First-principles data

We ran DFT (r2SCAN) on intermetallic Zr6RuBi2 (P-62m, #189) and found that its N(E_F) is 0.90 per eV per atom.

When Ba3B2S6 (C2/c, #15) is calculated with r²SCAN+rVV10, the average Bader volume of Ba is 26.5 Å3, the average Bader volume of B is 4.7 Å3 and the average Bader volume of S is 33.2 Å3.

We ran DFT (r2SCAN) on intermetallic Y6InAl2 (Immm, #71) and found that its elastic tensor component C44 is 33.2 GPa, its elastic tensor component C55 is 43.6 GPa and its elastic tensor component C66 is 44.6 GPa.

We ran r²SCAN+U on Sr6FeIr2O12 (C2/m) and found that its B_0 is 139 GPa.

When intermetallic Rh3Ga16 (Ccce, #68) is calculated with DFT (r2SCAN), the N(E_F) is 0.21 per eV per atom.

When intermetallic Mg6NiAg2 (P-62m, #189) is calculated with DFT (r2SCAN), the real part of the dielectric function at 633 nm is -16 and the ε_2 at 633 nm is 19.

We ran DFT (r2SCAN) on GaAgOS (P21/c, #14) and found that its principal EFG component V_zz at the Ag site is 13.1 ×10²¹ V/m², its Ag quadrupolar asymmetry parameter η_Q is 0.71, its principal EFG component V_zz at the Ga site is 7.37 ×10²¹ V/m², its Ga quadrupolar asymmetry parameter η_Q is 0.75, its absolute value of the nuclear quadrupole coupling constant of gallium is 30.5 MHz and its Ga NQR frequency ν_NQR (highest line) is 16.6 MHz.

We ran DFT (r2SCAN) on intermetallic Y4Ag2AuAl (R-3m, #166) and found that its N(E_F) is 0.66 per eV per atom.